Simulation summary

Compound & Case & Theory & Remark & Result \\
\hline
intermediate in the aqueous cleavage of the Si-Si bond of SiH2-Si on an edge of a ten-atom cage cut from silicon and capped with H, as on a (100) face (a cluster model of silicon) by water & 3 further explicit waters, in pure water, direct path with no adduct; at this point: with the bond broken and a new group on the center & B3LYP-D4/C-PCM & - & Si(central)–Si(leaving) bond length 4.265 angstrom; Si–O distance to the incoming group 1.672 angstrom; angle subtended at the central atom by the added group and the leaving group 41 ° \\
CCHCHCHC adsorbed on the Al-terminated Al$_3$Ti(110) surface & - & RPBE//rev-vdW-DF2 & the same calculation in rev-vdW-DF2 missed its lab check & E$_{form}$ using CH$_4$ gas and H$_2$ gas as references 7.89 eV \\
gas-phase electron-impact dissociative ionization e + BF$_3$(OH$_2$) → BF$_3$⁺ + H$_2$O + 2e & - & CCSD(T)//ωB97X-D3(BJ) & not checked against measurements & thermodynamic threshold energy at 0 K 15.91 eV \\
gas-phase oxidative addition WCp2 + SiH2Cl2 → WH(SiHCl2)Cp2 & - & transition-state theory with Eckart tunneling on PBE0-D3(BJ)//ωB97X-D3(BJ) & the same calculation in ωB97M-V missed its lab check on rates; part of the path wasn't followed, so the barrier may be higher; needs a change of spin, so may be far slower; overstated, as the saddle lies below the reactants; may be far slower at low pressure; strong spin-orbit coupling is left out & log10 of the triplet-channel high-pressure limiting rate coefficient in cm³ molecule⁻¹ s⁻¹ at 100 °C -13.9; log10 of the triplet-channel high-pressure limiting rate coefficient in cm³ molecule⁻¹ s⁻¹ at 200 °C -14.2; log10 of the triplet-channel high-pressure limiting rate coefficient in cm³ molecule⁻¹ s⁻¹ at 300 °C -14.4; log10 of the triplet-channel high-pressure limiting rate coefficient in cm³ molecule⁻¹ s⁻¹ at 400 °C -14.5 \\
AlH$_2$(CH$_2$CHCH$_2$)* → AlH(CH$_2$CHCH$_2$)* + H* on Al/Rh-terminated RhAl(110) & - & harmonic transition-state theory on rev-vdW-DF2 & this method missed its lab check on barriers & log10 of the rate constant of the forward reaction in s⁻¹ at 200 °C 12.9; log10 of the rate constant of the forward reaction in s⁻¹ at 300 °C 12.9; log10 of the rate constant of the forward reaction in s⁻¹ at 400 °C 12.9; 300 °C reverse rate constant per site at unit coverages, log10(k/s⁻¹) 11.9; log10 of the probability of reaction per surface impingement from the gas at 300 °C 0.0 \\
monoclinic ZrO$_2$ & Cr-on-Zr substitution (CrZr), total spin moment of 0 μB in the +2 charge state and 1 μB in the +1 charge state & DD-r²SCAN & the same atoms are lower as another defect; the spin is unsure; a lower electronic state was found; such values missed their lab check & PL band width W(0 K) for electron capture by the +2 state 0.55 eV \\
[Au(H$_2$O)$_2$]⁺ + I⁻ ⇌ [AuI(H$_2$O)] + H$_2$O in water & - & ωB97M-V/C-PCM//B3LYP-D4 with no outer waters & the same calculation in ωB97M-V/SMD missed its lab check & decadic logarithm of the complexation constant at 25 °C 19.1 \\
Ga,Nb co-doped antipolar orthorhombic Pbca Hf$_{0.5}$Zr$_{0.5}$O$_2$ with 12.5% Ga and 12.5% Nb on the cation sites & unstressed, disorder represented by a single Hf$_{12}$Zr$_{12}$Ga$_4$Nb$_4$O$_{64}$ quasirandom cell & r²SCAN & not checked against measurements & shortest edge length of the pseudo-cubic unit cell 4.974 angstrom; intermediate axis length of the pseudocubic unit cell 5.045 angstrom; longest pseudocubic axis 5.197 angstrom \\